Task: estimate the r2SCAN+rVV10 result for the band of the bend of OH bonded to three Mg (mixed with the bend of OH bonded to Hf and three Mg; the 3rd highest in wavenumber of 4 such; 3 modes per cell) at the reacting site after the step O-H* + Hf(NMe2)4 → O-Hf(NMe2)3* + HNMe2 on hydroxylated MgO(111) surface (13.1 bridging OH/nm²) (in-plane cell area of 0.9 nm²) (remark: such values missed their lab check in r2SCAN+rVV10; the product may have lower forms).
Answer: harmonic wavenumber (intensity-weighted mean) 775 cm-1 and harmonic wavenumber with D in place of H 580 cm-1

Q: What does PBEsol give for the band of the O-H stretch of hydrogen-bonded OH bonded to two Al and Ti (the higher in wavenumber of 2 such; one mode per cell) at the reacting site after the step O-SiMe3* + TiCl4 → O-TiCl3* + SiMe3Cl (earlier: SiMe3(NMe2) binds at O-H and loses NMe2 as HNMe2) on hydroxylated α-Al2O3(0001) slab bearing 15.3 bridging OH per square nanometer of surface (in-plane cell area of 1.4 nm²) (remark: such values missed their lab check in r2SCAN+rVV10; the product may have lower forms)?
A: The harmonic wavenumber is 3229 cm-1.

Q: What does DD-r2SCAN give for a N-on-O substitution in rutile GeO2 (space group P42/mnm) (net spin moment: 0 μB for charge +5, 1 μB for charge +4, metastable defect configuration for charge +5) (remark: it has rearranged away from the named sites; the same atoms are lower as another defect; an unsure charge correction; such values missed their lab check)?
A: The relaxation energy (charge +5, from the geometry of charge +4) is 1.63 eV, the Huang Rhys factor (charge +5, from the geometry of charge +4) is 35, the effective phonon energy (charge +5, along the +5/+4 configuration coordinate) is 41 meV, the relaxation energy (charge +4, from the geometry of charge +5) is 1.75 eV, the Huang Rhys factor (charge +4, from the geometry of charge +5) is 37 and the effective phonon energy (charge +4, along the +5/+4 configuration coordinate) is 43 meV.

Q: What does rev-vdW-DF2 give for the band of the antisymmetric C-H stretch of CH3 bonded to C (4 modes per cell) at the reacting site after the step Ru(dmbd)(CO)3 → Ru(dmbd)(CO)2* + CO (dmbd = 2,3-dimethylbutadiene) on β-Si3N4(0001) (NH2: 6.0 nm⁻², NH: 6.0 nm⁻²) (in-plane cell area of 1.5 nm²) (remark: the product may have lower forms)?
A: The mean length of the stretching bonds is 1.101 Å.

Task: estimate the PBEsol result for the band of the C-O stretch of CO bonded to Ru (the lower in wavenumber of 2 such; one mode per cell) at the reacting site after the step O-H* + RuCpEt(CO)2 → O-Ru(C5H5)(CO)2* + C2H6 on α-cristobalite SiO2(101) with 4.9 single silanols per nm² (1.6 nm² cell) (remark: such values missed their lab check in r2SCAN+rVV10; the product may have lower forms).
Answer: harmonic wavenumber 1995 cm-1

Q: What does r2SCAN give for a Ga atom (bonded to 4 O; 3.81 Å from the defect) at interstitial H (charge +1; as a hydroxyl; nearest metals Ga at 2.5 Å, Ga at 2.6 Å, In at 2.8 Å, Ga at 2.8 Å and In at 2.9 Å) in amorphous InGaO_x (In/Ga = 1/5) (remark: such values missed their lab check; a learned potential made the glass; the sign means little, as η is near 1)?
A: The quadrupole coupling C_Q of ⁷¹Ga is 16.0 MHz and the field-gradient asymmetry η is 1.

Q: What does LAK on r2SCAN geometries give for an In atom (neighbours O at 2.09, 2.15, 2.16 and 2.25 Å; H at 1.83 Å; nearest metal Ga at 3.21 Å; 1.83 Å from the defect) at interstitial H (charge -1; as H on metal; nearest metals In at 1.8 Å, In at 3.0 Å, Ga at 3.1 Å, Ga at 3.2 Å and Ga at 3.2 Å) in amorphous In-Ga-Zn oxide (In:Ga:Zn = 1:4:1) (remark: such values missed their lab check, which had only other elements; a learned potential made the glass; usually not the lowest form at this charge; includes a lasting rearrangement of the glass)?
A: The quadrupole coupling C_Q of ¹¹⁵In is 141 MHz and the field-gradient asymmetry η is 0.62.

Q: What does TASK on r2SCAN geometries give for Pmc21 MgZnO2 doped with 1.3×10^21 cm^-3 Nb on Mg sites (6.25% substitution) (chemically ordered alloy, periodic neutral impurities, r2SCAN lattice of the undoped host, spin-orbit coupling neglected) (remark: the same calculation in HSE06 missed its lab check)?
A: The calculated change in the band gap (undoped host with as many electrons in jellium) is -0.095 eV, the rise of the absorption edge (undoped host with as many electrons in jellium) is 0.948 eV, the optical effective mass (undoped host with as many electrons in jellium) is 0.512 m_e and the unscreened plasma energy (undoped host with as many electrons in jellium) is 1.89 eV.